Calculated properties

Crystal, Symmetry, Case, Functional, Result
aluminum nitride, "P6₃mc, #186", "ordered S-for-N substitution (1 per 8 N sites), wurtzite-type, uncharged Al₈N₇S cell in space group P3m1, under pure shear stress along [1̄21̄0] on (101̄0), remaining stresses relaxed", DFT-PBEsol, Cauchy shear stress at 1.4% shear strain 1.45 GPa; Cauchy shear stress at 3.5% shear strain 3.60 GPa; Cauchy shear stress at 7% shear strain 6.97 GPa; Cauchy shear stress at 10.5% shear strain 9.94 GPa; Cauchy shear stress at 14% shear strain 12.3 GPa; Cauchy shear stress at 17.5% shear strain 14.0 GPa
Si, Fd-3m, "ordered alloy with Ge on 1 of 32 Si sites, neutral Si31Ge cell of symmetry I-43m, in shear on (111) along [11-2], other stresses relaxed", DFT-r2SCAN, Cauchy shear stress at 35% shear strain 9.10 GPa; Cauchy shear stress at 38.5% shear strain 9.33 GPa; Cauchy shear stress at 42% shear strain 9.10 GPa